Simulation summary

With HSE06, we obtain for O-site N next to Al-site Mg in α-Al₂O₃ (space group R3̄c) (charge +1, spin 1/2, about C1 symmetry, nucleus: O with 1 N at 1.42 Å, 1 Mg at 1.95 Å and 2 Al at 1.97 to 2.15 Å, 1.42 Å from the atom with the most spin) an isotropic ¹⁷O hyperfine coupling a of -9.83 MHz, an axial ¹⁷O hyperfine coupling b (A∥ = a + 2b) of -18.9 MHz, a quadrupole coupling eQVzz/h of ¹⁷O of -13.5 MHz, a field-gradient asymmetry η of 0.48, a net spin on the atom (in its Voronoi cell) of 0.091 electrons and a net s spin on the atom (in its PAW sphere) of 0.001 electrons.

Calculations on Hf-site Nb next to Hf-site Ca in m-HfO₂ (charge 0, spin 1/2, about C1 symmetry, nucleus: O with 3 Hf at 2.04 to 2.16 Å, 2.61 Å from the atom with the most spin) with HSE06 (remark: this charge is never the stable one) yield an isotropic ¹⁷O hyperfine coupling a of -15.8 MHz, an axial ¹⁷O hyperfine coupling b (A∥ = a + 2b) of -15.3 MHz, a quadrupole coupling eQVzz/h of ¹⁷O of -1.57 MHz, a field-gradient asymmetry η of 0.51, a net spin on the atom (in its Voronoi cell) of 0.088 electrons and a net s spin on the atom (in its PAW sphere) of 0.003 electrons.

With r2SCAN on HSE06 geometries, we obtain for Ge-site Cr in argutite (GeO₂) (charge 0, spin 1, about D2h symmetry, nucleus: O with 2 Ge at 1.87 to 1.91 Å and 1 Cr at 1.89 Å, 1.89 Å from the atom with the most spin, mean of 4 alike) (remark: in a test radical the isotropic part was over 25% off the all-electron value) an isotropic ¹⁷O hyperfine coupling a of 0.83 MHz and an axial ¹⁷O hyperfine coupling b (A∥ = a + 2b) of 1.06 MHz.

With r2SCAN on HSE06 geometries, we obtain for F on O's site next to Sc on Hf's site in HfZrO4 (space group Pc) (polar orthorhombic phase, Hf and Zr in alternate (001) planes, charge +1, spin 1/2, on the O site with 2 Hf and 1 Zr at a mean 2.11 Å, about C1 symmetry, nucleus: O with 2 Zr at 2.06 to 2.15 Å and 1 Hf at 2.13 Å, 2.68 Å from the atom with the most spin) (remark: a lower, rearranged state exists; in a test radical the isotropic part was over 25% off the all-electron value) an isotropic ¹⁷O hyperfine coupling a of -8.20 MHz and an axial ¹⁷O hyperfine coupling b (A∥ = a + 2b) of -9.22 MHz.

With HSE06, we obtain for an O vacancy next to Y-site Si in cubic Y₂O₃ (space group Ia3̄) (charge +2, spin 1/2, on the Y site with 6 O at a mean 2.28 Å, about C1 symmetry, nucleus: O with 4 Y at 2.19 to 2.34 Å, 2.19 Å from the atom with the most spin) an isotropic ¹⁷O hyperfine coupling a of -19.7 MHz, an axial ¹⁷O hyperfine coupling b (A∥ = a + 2b) of -4.60 MHz, a net spin on the atom (in its Voronoi cell) of 0.072 electrons, a net s spin on the atom (in its PAW sphere) of 0.002 electrons and a net p spin on the atom (in its PAW sphere) of 0.020 electrons.

Calculations on Nb on Zr's site next to Y on Zr's site in monoclinic ZrO2 (space group P21/c) (charge -1, spin 1/2, about C1 symmetry, nucleus: O with 3 Zr at 2.12 to 2.29 Å and 1 Nb at 2.20 Å, 2.2 Å from the atom with the most spin) with r2SCAN on HSE06 geometries (remark: in a test radical the isotropic part was over 25% off the all-electron value) yield an isotropic ¹⁷O hyperfine coupling a of -2.56 MHz and an axial ¹⁷O hyperfine coupling b (A∥ = a + 2b) of -3.26 MHz.

Calculations on a Hf vacancy next to O-site F in hafnon (HfSiO₄) (charge 0, spin 1/2, about C1 symmetry, nucleus: O with 1 Si at 1.63 Å and 2 Hf at 2.11 to 2.28 Å, 2.82 Å from the atom with the most spin) with PBEsol on HSE06 geometries (remark: this charge is never the stable one) yield an isotropic ¹⁷O hyperfine coupling a of -2.89 MHz, an axial ¹⁷O hyperfine coupling b (A∥ = a + 2b) of -5.04 MHz, a quadrupole coupling eQVzz/h of ¹⁷O of 2.60 MHz and a net spin on the atom (in its Voronoi cell) of 0.030 electrons.

Calculations on interstitial K next to Si-site Zr in low quartz (SiO₂) (charge 0, spin 1/2, about C1 symmetry, nucleus: O with 1 Si at 1.58 Å, 1 Zr at 2.03 Å and 1 K at 2.65 Å, 2.03 Å from the atom with the most spin) with PBEsol on HSE06 geometries (remark: this charge is never the stable one) yield an isotropic ¹⁷O hyperfine coupling a of -9.85 MHz, an axial ¹⁷O hyperfine coupling b (A∥ = a + 2b) of -2.82 MHz, a quadrupole coupling eQVzz/h of ¹⁷O of -2.56 MHz and a net spin on the atom (in its Voronoi cell) of 0.051 electrons.

With DD-PBE0 on HSE06 geometries, we obtain for Ru on Ti's site in rutile TiO2 (space group P42/mnm) (charge +2, spin 1, about C2 symmetry, nucleus: O with 1 Ru at 1.93 Å and 2 Ti at 1.98 to 2.03 Å, 1.93 Å from the atom with the most spin, mean of 2 alike) an isotropic ¹⁷O hyperfine coupling a of -4.12 MHz, an axial ¹⁷O hyperfine coupling b (A∥ = a + 2b) of -7.09 MHz, a quadrupole coupling eQVzz/h of ¹⁷O of -3.70 MHz and a net spin on the atom (in its Voronoi cell) of 0.155 electrons.